Simulation summary

* rocksalt mercury(II) telluride in #225: DFT (r2SCAN) lattice constant a 6.096 Å, density 9.624 g/cm³, mean distance to the nearest neighbour 3.048 Å, mean distance from Hg to its 6 nearest neighbours 3.048 Å; vs experimental value: HgTe (coloradoite, F-43m): density = 8.04 g/cm³
* MgSn3 in #139, In substitutional on Sn (site 2 of 2), sublattice concentration 1/24: DFT (LDA) (remark: doubtful: it includes the strain energy of another functional's geometry) substitution energy -0.23 eV
* Pd9CuSn2 in #123, Ag substitutional on Pd (site 1 of 4), sublattice concentration 1/18: DFT (r2SCAN) lattice constant a 4.001 Å, lattice constant c 11.62 Å, mean distance from the doped site to its 12 nearest neighbours 2.767 Å, change in volume per atom 0.619 %
* SrAg8Ga4 in #12: MS1 density of states within about 0.4 eV of the Fermi level 0.298 states/eV per atom
* Ru4Co4Ni3Rh in #42: MACE-MPA-0 (machine-learned potential) transverse speed of sound in a polycrystal 3.385 km/s, elastic Debye temperature 485.0 K
* Y8Te in #189, neutral Y vacancy (13-fold site), cell size N_atoms = 27: DFT (r2SCAN) mean outward shift of the defect site's first shell of neighbours 0.001 Å, largest shift of a host atom 0.228 Å
* NaBH3 in #2: HISS calculated band gap 6.45 eV
* Pt4Ni3Ga in I4/mmm, (100) surface, 7.7 Å film: hybrid DFT (HSE06) (remark: doubtful: it includes the strain energy of another functional's geometry) surface energy 1.81 J/m2
* Y5PtZn4 in P4/mmm, (101) surface, 3.5 Å film: hybrid DFT (HSE06) density of states within about 0.2 eV of the Fermi level 0.911 states/eV per atom
* Ba2Ca7 in #162: hybrid DFT (HSE06) density of states within about 0.4 eV of the Fermi level 0.957 states/eV per atom
* (100)-oriented Mg5In surface in #38, film 4.8 angstroms in thickness: r2SCAN+SOC (remark: doubtful) density of states within about 0.2 eV of the Fermi level 0.595 states/eV per atom
* Pd6AgSb in #123: r2SCAN+rVV10 density of states within about 0.4 eV of the Fermi level 0.735 states/eV per atom
* Ta2Pd in #69, Nb substitutional on Ta, sublattice concentration 1/18: r2SCAN+SOC density of states within about 0.4 eV of the Fermi level 0.755 states/eV per atom
* HfZrCSb in P63mc: v2-sregTM density of states within about 0.4 eV of the Fermi level 0.457 states/eV per atom
* AlZrSe in #129: hybrid DFT (HSE06) calculated band gap 0.00 eV
* Cu5AlP in P4/mmm, neutral Al vacancy, 28-atom cell, from the pure elements: SevenNet-0 (machine-learned potential) (remark: doubtful: it relaxed to a cell whose proportions differ from the given one's by over 8%) formation energy 1.84 eV
* Sr2VInAl2S8 in #111: DFT-PBEsol longitudinal speed of sound in a polycrystal 4.344 km/s, transverse speed of sound in a polycrystal 2.362 km/s, elastic Debye temperature 272.7 K
* (001)-oriented SrPb2F6 surface in #71, film 18.6 angstroms in thickness: DFT (LDA) electron affinity 2.59 eV
* (11-20)-oriented La2Pt3PdSn2 surface in #156, film 11.5 angstroms in thickness: rMS-RPBEl (remark: doubtful: it includes the strain energy of another functional's geometry) surface energy 1.05 J/m2
* HfZr2SnSe8 in #164, Ga substitutional on Sn, sublattice concentration 1/4: rMS-RPBEl (remark: doubtful: the moment doesn't fit the electron count, so bands are partly filled on this k-mesh) net spin moment of the cell 0.820 μB, largest spin moment on one atom 0.081 μB
* Be2Hf in #191: DFT-PBEsol density of states within about 0.4 eV of the Fermi level 0.575 states/eV per atom
* Ca4Mg3 in #148: DFT (r2SCAN) formation energy -0.05 eV/atom
* (100)-oriented La3Co surface in #62, film 3.5 angstroms in thickness: DFT (r2SCAN) surface energy 0.96 J/m2
* LiNiF3 in R-3: DFT (r2SCAN) lattice constant a 5.046 Å, lattice constant c 13.86 Å
* Au6CuIn2 in #136: hybrid DFT (HSE06) calculated band gap 0.00 eV
* InAlAs2 in Amm2, Sn substituting for In (8-fold site), 1 in 12: hybrid DFT (HSE06) substitution energy 0.24 eV
* Hf2Al in I4/mcm: vdW-DF-cx density of states within about 0.4 eV of the Fermi level 1.079 states/eV per atom
* Au4Ag5In, film, in (100) orientation,, about 7 Å thick, orientation given in the ordered crystal's axes, with platinum in place of the outermost silver: DFT-PBEsol (remark: doubtful) density of states within about 0.2 eV of the Fermi level 0.277 states/eV per atom
* (100)-oriented CsGaSe2 surface in #15, film 10.5 angstroms in thickness: DFT (LDA) electron affinity 2.69 eV
* AlBNP in #160, neutral O interstitial, cell size N_atoms = 64: r2SCAN+D3(BJ) calculated widest gap near the Fermi level 0.990 eV, calculated gap between filled and empty levels 0.990 eV
* (10-10)-oriented IrAl6Si2 surface in #189, film 11.5 angstroms in thickness: DFT-PBEsol (remark: doubtful) work function 3.78 eV
* CaZnGe in #187, neutral Zn vacancy (site 1 of 2), cell size N_atoms = 36: DFT (r2SCAN) (remark: doubtful: the average over energy may be far from the value at the Fermi level itself, and can even change the other way) density of states within about 0.4 eV of the Fermi level 0.276 states/eV per atom